PBEsol + harmonic transition-state theory on rescaled r²SCAN geometries and vibrations predicts that interstitial F diffusion in dinickel silicide [Pnma] (∥ [010] (fastest axis), P_HF = P_H2 = 1 bar, dilute behavior assumed, formation of compound phases excluded) (remark: not checked against measurements) has a base-10 logarithm of the permeability in atoms per meter per second at 100 °C of -42.0, a base-10 logarithm of the permeability in atoms per meter per second at 400 °C of -15.6 and a base-10 logarithm of the permeability in atoms per meter per second at 800 °C of -3.3. rev-vdW-DF2 predicts that the band of the bend of SiH bonded to three O (mixed with the motion of the slab's own bonds; 16 modes per cell) on α-cristobalite SiO2(101) with 4.9 Si-H per nm² (supercell cross-section 1.6 nm²) (remark: such values missed their lab check in r2SCAN+rVV10) has an intensity-weighted harmonic frequency ΣI_iω_i/ΣI_i of 820 1/cm.